Crystal & System & Theory & Remark & Electric quadrupole coupling constant C_Q of the O-17 nucleus [MHz] \\
\hline
amorphous InGaZnO4 & O atom (bonded to 1 In and 2 Ga; 4.00 Å from the defect) at an O vacancy holding two H (charge 0; as two H on metals; the missing O was bonded to 2 In and 1 Zn; nearest metals In at 2.0 Å, In at 2.4 Å, Zn at 3.2 Å, Ga at 3.3 Å and Ga at 3.6 Å) & LAK on r²SCAN geometries & such values missed their lab check; a learned potential made the glass & 4.78 \\
amorphous Ga2O3 & O atom (bonded to 2 Ga; 2.92 Å from the defect) at an O vacancy holding one H (charge +1; as H on metal; the missing O was bonded to 3 Ga; nearest metals Ga at 1.9 Å, Ga at 2.2 Å, Ga at 2.3 Å, Ga at 3.3 Å and Ga at 3.7 Å) & HSE06 on r²SCAN geometries & such values missed their lab check; a learned potential made the glass & -5.70 \\
amorphous indium gallium zinc oxide with an atomic ratio of In:Ga:Zn = 2:1:1 & O atom (bonded to 3 In and 1 Zn; 3.28 Å from the defect) at an O vacancy (charge +2; the missing O was bonded to 2 In and 1 Zn; nearest metals In at 2.5 Å, In at 2.5 Å, Zn at 2.6 Å, Ga at 2.7 Å and Ga at 3.4 Å) & LAK on r²SCAN geometries & such values missed their lab check; a learned potential made the glass & 2.07 \\